Computed values

[HISS] Fe9Al2Ge [P-3m1, no. 164]: computed band gap = 0.0 eV
[DFT (LDA)] RbNiO6I [P312, no. 149], external pressure of 6 GPa: electron band mass = 1.75 m₀
[DFT-HSE06] CaAg6Ge2 [P4/mmm, no. 123], biaxial ε∥ = -1%, (001) plane: electronic density of states near the Fermi level (within about 0.2 eV) = 0.238 states/eV per atom, energy difference ΔE with respect to the unstrained lattice = 1.069 meV atom⁻¹, ⟨σ∥⟩ (tension positive) = -0.891 GPa
[DFT-r2SCAN] IrCu4Al5 [C2/m, no. 12]: formation energy = -0.4 eV/atom
[DFT-PBEsol] Fe3Co3Pd2 [P4mm, no. 99]: electronic density of states near the Fermi level (within about 0.2 eV) = 0.685 states/eV per atom, spin polarization near EF = -54.94 %, maximum spin magnetic moment on a single atom = 2.852 μB, μ_orb of the most magnetic element = 0.056 μB
[DFT (LDA)] SnMo3S2Te6 [P3m1] (remark: doubtful: it includes the strain energy of another functional's geometry): formation energy = -0.3 eV/atom
[MS0] ε-Fe3C, biaxial ε∥ = -1.5%, (0001) plane: net spin moment = 1.6 μB per atom; vs experimental value: unstrained Fe3C (cementite, Pnma): saturation moment per atom = 1.2 μB (291 K, average per Fe atom at 18 C)
[DFT-r2SCAN] TiTaMoCo [F-43m]: C44 = 81.89 GPa, VRH Poisson's ratio = 0.295, longitudinal sound velocity vl (polycrystalline) = 5.670 km/s, polycrystalline transverse sound velocity = 3.058 km/s, Debye temperature derived from elastic moduli = 414.2 K
[MACE-MPA-0 (machine-learned potential)] Ba2AuN [Cmcm, no. 63]: average volume per atom = 29 A^3/atom
[MACE-MPA-0 (machine-learned potential)] Ag4Ru5 [I4/mmm]: lowest ω_opt(Γ) (< 0 if imaginary) = 39.54 cm^-1
[rev-vdW-DF2] Ti3Te4 [R-3m, no. 166], with the lattice vectors of Sn3Te4: electronic density of states near the Fermi level (within about 0.2 eV) = 1.406 states/eV per atom, spin polarization near EF = 76.79 %, maximum spin magnetic moment on a single atom = 1.304 μB
[PET-OMat-S (machine-learned potential)] TaZr2C2 [P63/mmc, no. 194]: average volume per atom = 15 A^3/atom